r2SCAN predicts that Si-site P adjacent to a Si vacancy in 4H-SiC [No. 186] (4H polytype, charge -1, Cs symmetry, local vibrational mode: the highest of 2, mainly a stretch of C-P) has a share of the mode's kinetic energy (on a C 1.70 Å from the defect's P) of 0.75 and a share of the mode's kinetic energy (on the defect's P) of 0.13.
r2SCAN gives Hf-site Ga adjacent to O-site N in ordered Hf0.5Zr0.5O2 [No. 7] (polar orthorhombic phase, Hf and Zr in alternate (001) planes, charge +3, at a 3-fold site of O, C1 symmetry, local vibrational mode: the highest of 2 found about its light atoms) (remark: further local modes may be missing) a share of the mode's kinetic energy (on the defect's N) of 0.56, a share of the mode's kinetic energy (on an O 1.31 Å from the defect's N) of 0.36 and a share of the mode's kinetic energy (on an O 1.36 Å from the defect's N) of 0.07.
r2SCAN predicts that N-site C adjacent to the H interstitial in wurtzite AlN (charge +4, C1 symmetry, local vibrational mode: the 2nd highest of 4, a bend or wag of H across its bond to C) (remark: the structure may be metastable in r2SCAN) has a share of the mode's kinetic energy (on the defect's H) of 0.88, a share of the mode's kinetic energy (on the defect's C) of 0.07, a share of the mode's kinetic energy (on an N 1.50 Å from the defect's C) of 0.04 and an angle of the motion from the c axis (for the defect's H) of 12 degrees.
r2SCAN gives Ga-site Mg adjacent to P-site N in zinc-blende GaP (charge -1, C3v symmetry, local vibrational mode: the 3rd highest of 3, in a phonon gap) a share of the mode's kinetic energy (on a P 2.53 Å from the defect's Mg, the 3rd highest in share of 3 such) of 0.05 and an angle of the motion from a ⟨111⟩ direction (for the defect's Mg) of 1 degrees.
r2SCAN gives Cu on Zn's site next to interstitial Li in wurtzite ZnO [P63mc] (charge 0, Cs symmetry, local vibrational mode: the 7th highest of 7, mainly a stretch of Zn-Li, in a phonon gap) a share of the mode's kinetic energy (on a Zn 2.60 Å from the defect's Li) of 0.04, a share of the mode's kinetic energy (on an O 1.96 Å from the defect's Li) of 0.02, a share of the mode's kinetic energy (on an O 2.13 Å from the defect's Li) of 0.02 and an angle of the motion from the c axis (for the defect's Li) of 69 degrees.
r2SCAN predicts that substitutional B adjacent to substitutional P in diamond-cubic Ge [No. 227] (at the measured lattice, charge 0, C3v symmetry, local vibrational mode: the 3rd highest of 4, 2-fold degenerate) has a share of the mode's kinetic energy (on the defect's P) of 0.76, a share of the mode's kinetic energy (on a Ge 2.46 Å from the defect's P, the highest in share of 3 such) of 0.05, a share of the mode's kinetic energy (on a Ge 2.46 Å from the defect's P, the 2nd highest in share of 3 such) of 0.05 and a share of the mode's kinetic energy (on a Ge 2.46 Å from the defect's P, the 3rd highest in share of 3 such) of 0.05.
r2SCAN predicts that In-site Be adjacent to a P antisite on the In site in zinc-blende InP (charge +1, Cs symmetry, local vibrational mode: the 4th highest of 14 found about its light atoms) (remark: further local modes may be missing; the cell may be too small) has a share of the mode's kinetic energy (on the defect's P) of 0.60, a share of the mode's kinetic energy (on a P 2.27 Å from the defect's P, the higher in share of 2 such) of 0.16, a share of the mode's kinetic energy (on a P 2.27 Å from the defect's P, the lower in share of 2 such) of 0.09, a share of the mode's kinetic energy (on a P 2.28 Å from the defect's P) of 0.04, a share of the mode's kinetic energy (on a P 2.29 Å from the defect's P) of 0.03 and an angle of the motion from a ⟨110⟩ direction (for the defect's P) of 14 degrees.
r2SCAN predicts that N on O's site next to Zn on Ga's site in β-Ga2O3 [C2/m] (charge +2, at a 4-fold site of Ga and a 3-fold site of O, C1 symmetry, local vibrational mode: the only one, mainly a stretch of O-N) has a share of the mode's kinetic energy (on the defect's N) of 0.55 and a share of the mode's kinetic energy (on an O 1.27 Å from the defect's N) of 0.44.